At the DFT-r2SCAN level, BiRh$_2$Sb (P2$_1$/m, monoclinic) (ISPIN = 1) shows a calculated bandgap energy of 0.00 eV.
At the r2SCAN+rVV10 with independent particles and HSE06's gap, where absorption reaches 1 per μm level, AgCoS$_2$ (R-3m, rhombohedral) (gap: HSE06, wavelength: 2000, thickness: 500) (remark: by direct transitions alone, 1.23 eV above the indirect gap) shows an E(α = 1 μm⁻¹) of 2.47 eV.
According to DFT-HSE06, LiBeP (Pnma) has a calculated bandgap energy of 1.91 eV.
At the DFT-r2SCAN level, B2 MnZn (Pm-3m) shows a noncollinear stabilization energy relative to the most stable collinear configuration of 65.4 meV per magnetic atom, an energy lowering due to spin noncollinearity with the structure frozen of 58.8 meV per magnetic atom, an E(lowest coplanar or collinear) − E(noncoplanar) of 0.0 meV per magnetic atom, an E(trial's own order) − E(lowest order found, collinear or not) of 65.4 meV per magnetic atom, an angle between the nearest non-collinear spins of 104 ° and a net magnetic moment per magnetic atom with unconstrained spin directions of 2.29 μB.
According to r2SCAN+U, CaFe$_2$O$_5$Sr (Cc, monoclinic) has a highest magnetic moment on any atom of 3.87 μB, a saturation magnetization of 0.00 T and a ferromagnetic stabilization energy relative to the lowest competing magnetic order of -238.3 meV per magnetic atom.
At the DFT-r2SCAN level, CsKFe4O7 (P63mc) shows a calculated smallest direct band-gap energy E$_g$,dir of 1.82 eV.
According to DFT-r2SCAN, Al$_2$As$_4$Ca$_3$ (C2/c, monoclinic) has a calculated bandgap energy of 1.44 eV.
According to r2SCAN+U, CoAl2CrO6 (R3) has a ρ$_{calc}$ of 4.89 g/cm³ and a formation energy with respect to competing phases of 53 meV atom⁻¹.
According to DFT-PBE, Fe$_2$LuSi$_2$ (I4/mmm, tetragonal) has a B$_0$ of 151 GPa.
At the DFT-r2SCAN level, KLi2Eu2H6 (I4/mmm) shows a total magnetic moment per atom of 1.36 μB/atom.
According to DFT-HSE06, BaNd$_2$S$_5$Zn (I4/mcm, tetragonal) (remark: 4f levels left out) has a calculated smallest direct band-gap energy E$_g$,dir of 2.07 eV.
According to r2SCAN+D4, Sb4H3Cl9 (Pm) has a ΔE$_f$ of -0.74 eV atom⁻¹.